Simulation summary

orthorhombic tridymite (SiO2) in C222_1 (+1% biaxial strain parallel to (001)) was studied in DFT (PBEsol), where its E(ε) − E(0) equals 0.293 meV atom⁻¹ and its average in-plane stress (tensile positive) equals 0.594 GPa.
Within DFT-LDA, monoclinic ordered Zr0.25Ti0.75O2 in C2/m ((001)-plane biaxial strain: +2%, cell clamped out of plane) is found to have an E(ε) − E(0) of 14.21 meV atom⁻¹ and an average in-plane stress (tensile positive) of 10.50 GPa.
Within PET-OMat-S+D3(BJ) (machine-learned potential), orthorhombic ordered Ba0.5Sr0.5Hf0.5Zr0.5O3 in Pmmm (ε_[001] = -0.5%, uniaxial) is found to have an E(ε) − E(0) of 0.253 meV atom⁻¹ and an axial stress under uniaxial loading (tensile positive) of -1.145 GPa.
Within DFT (r2SCAN), orthorhombic Ag-Cu-Sn compound Ag3Cu3Sn2 in Pmm2 (+2% biaxial strain parallel to (001)) (remark: doubtful) is found to have an E(ε) − E(0) of 3.973 meV atom⁻¹.
rhombohedral HgGeO3 in R32 ((0001)-plane biaxial strain: -3%, cell clamped out of plane) was studied in WC, where its E(ε) − E(0) equals 33.01 meV atom⁻¹ and its average in-plane stress (tensile positive) equals -16.06 GPa.
α-Si3N4 in P31c (-1.6% biaxial strain parallel to (0001)) was studied in GFN1-xTB (tight binding), where its E(ε) − E(0) equals 6.470 meV atom⁻¹ and its average in-plane stress (tensile positive) equals -5.702 GPa.
Mg2GeSiN4 in Pc (+3.6% uniaxial strain along [100]) was studied in PET-OMAD-S (machine-learned potential), where its E(ε) − E(0) equals 11.22 meV atom⁻¹ and its axial stress under uniaxial loading (tensile positive) equals 9.088 GPa.
Within DFT (PBE), alpha-CdSO4 in Pmn21 (+3% biaxial strain in the (100) plane, other dimensions held) is found to have an E(ε) − E(0) of 4.969 meV atom⁻¹ and an average in-plane stress (tensile positive) of 2.405 GPa.
LiAlSn2O6 in R3 (+1.2% biaxial strain in the (0001) plane) was studied in rigid-ion Morse (force field), where its E(ε) − E(0) equals 3.422 meV atom⁻¹ and its average in-plane stress (tensile positive) equals 4.287 GPa.
AlBN2 in P3m1 (-3% uniaxial strain along [11-20], other dimensions held) was studied in PET-MAD-S 1.6 (machine-learned potential), where its E(ε) − E(0) equals 11.36 meV atom⁻¹ and its axial stress under uniaxial loading (tensile positive) equals -15.35 GPa.
rhombohedral CdZn2S3 (cadmium zinc sulfide) in R3 (-2% biaxial strain parallel to (0001)) was studied in DFT (PBE), where its E(ε) − E(0) equals 7.216 meV atom⁻¹ and its average in-plane stress (tensile positive) equals -2.487 GPa.
Within optB88-vdW, rhombohedral ordered InSe0.5S0.5 in R3m (-0.75% biaxial strain parallel to (0001)) is found to have an E(ε) − E(0) of 0.758 meV atom⁻¹ and an average in-plane stress (tensile positive) of -0.569 GPa.
Hf2ZrTiO8 in P-42m (-1.6% uniaxial strain along [100]) was studied in MACE-MPA-0+D3(BJ) (machine-learned potential), where its E(ε) − E(0) equals 3.040 meV atom⁻¹ and its axial stress under uniaxial loading (tensile positive) equals -5.718 GPa.
Within DFT (PBE), a sheet of HfTiS2Se2 (+1.6% uniaxial strain along a shortest lattice vector) is found to have an E(ε) − E(0) of 1.668 meV atom⁻¹ and a σ_2D (uniaxial, tensile positive) of 1.031 N/m.
Within PET-OMAD-S (machine-learned potential), NaMgVO4 in Cmcm (+2% uniaxial strain along [001], other dimensions held) is found to have an E(ε) − E(0) of 2.428 meV atom⁻¹ and an axial stress under uniaxial loading (tensile positive) of 3.161 GPa.
tetragonal ordered PbZr0.5Ti0.5O3 in P4mm (ε_[100] = -0.8%, uniaxial) was studied in DFT (PBEsol), where its E(ε) − E(0) equals 0.529 meV atom⁻¹ and its axial stress under uniaxial loading (tensile positive) equals -1.480 GPa.
rhombohedral BiAlO3 in R3c (+1% biaxial strain parallel to (0001)) was studied in DFT (r2SCAN), where its E(ε) − E(0) equals 2.575 meV atom⁻¹ and its average in-plane stress (tensile positive) equals 4.076 GPa.
orthorhombic TaWN2 (tantalum tungsten nitride) in Imm2 ((001)-plane biaxial strain: +1.5%, cell clamped out of plane) was studied in PET-MAD-S 1.6 (machine-learned potential), where its E(ε) − E(0) equals 10.21 meV atom⁻¹ and its average in-plane stress (tensile positive) equals 9.985 GPa.
Within DFT (PBE), rhombohedral ScGaAl2O6 (scandium gallium aluminum oxide) in R3 (+3% biaxial strain parallel to (0001)) is found to have an E(ε) − E(0) of 22.91 meV atom⁻¹ and an average in-plane stress (tensile positive) of 12.23 GPa.
Within optB88-vdW, hcp Au in P6_3/mmc (+0.5% biaxial strain parallel to (11-20)) is found to have an E(ε) − E(0) of 0.018 meV atom⁻¹ and an average in-plane stress (tensile positive) of 0.148 GPa.
Within DFT (r2SCAN), zinc-blende ZnS in F-43m (-1.6% uniaxial strain along [110]) is found to have an E(ε) − E(0) of 1.719 meV atom⁻¹ and an axial stress under uniaxial loading (tensile positive) of -1.637 GPa.
monoclinic ordered ZnZr0.5Ti0.5O3 in C2/m ((001)-plane biaxial strain: +2%, cell clamped out of plane) was studied in PET-OMat-S (machine-learned potential), where its E(ε) − E(0) equals 9.995 meV atom⁻¹ and its average in-plane stress (tensile positive) equals 6.059 GPa.
trigonal ordered Si0.5Sn0.5 in P3m1 (-1% biaxial strain parallel to (0001)) was studied in GFN1-xTB (tight binding), where its E(ε) − E(0) equals 1.529 meV atom⁻¹ and its average in-plane stress (tensile positive) equals -0.967 GPa.
Within PET-OMAD-S (machine-learned potential), hexagonal LuLaRu6Si4 (lutetium lanthanum ruthenium silicide) in P6/mmm (-1% biaxial strain parallel to (0001)) is found to have an E(ε) − E(0) of 1.982 meV atom⁻¹ and an average in-plane stress (tensile positive) of -2.059 GPa.
triclinic BiPF10 in P-1 (+3% biaxial strain parallel to (010)) was studied in PBE+D3(BJ), where its E(ε) − E(0) equals 0.965 meV atom⁻¹ and its average in-plane stress (tensile positive) equals 0.390 GPa.
Within MACE-MPA-0 (machine-learned potential), rhombohedral HfZr4CN4 in R-3m ((11-20)-plane biaxial strain: +3%, cell clamped out of plane) is found to have an E(ε) − E(0) of 38.61 meV atom⁻¹ and an average in-plane stress (tensile positive) of 15.30 GPa.
Within PET-MAD-S 1.6+D3(BJ) (machine-learned potential), Mo2Se3Te in P3m1 (+0.8% biaxial strain in the (0001) plane) is found to have an E(ε) − E(0) of 1.454 meV atom⁻¹ and an average in-plane stress (tensile positive) of 1.331 GPa.
A sheet of MoSe2 (-2% biaxial strain in its plane) was studied in DFT (PBEsol), where its E(ε) − E(0) equals 12.00 meV atom⁻¹ and its average in-plane stress (tensile positive) equals -3.140 N/m.
Within DFT (PBEsol), 10H-SiC in P3m1 (-3.6% uniaxial strain along [0001], other dimensions held) is found to have an E(ε) − E(0) of 25.03 meV atom⁻¹ and an axial stress under uniaxial loading (tensile positive) of -20.97 GPa.
Within DFT (PBE), Zr2Fe2AsI in R3m (+1.2% shear strain between [1-100] and [0001]) is found to have an E(ε) − E(0) of 0.631 meV atom⁻¹ and a shear stress σ_s of 0.950 GPa.
Within PET-OMAD-S (machine-learned potential), trigonal Sn2GeSe3 in P-3m1 (-1.5% biaxial strain parallel to (10-10)) is found to have an E(ε) − E(0) of 2.484 meV atom⁻¹ and an average in-plane stress (tensile positive) of -1.078 GPa.
trigonal Sc2InN3 (scandium indium nitride) in P-3m1 (+1.2% biaxial strain parallel to (0001)) was studied in PET-MAD-S 1.6 (machine-learned potential), where its E(ε) − E(0) equals 4.672 meV atom⁻¹ and its average in-plane stress (tensile positive) equals 5.223 GPa.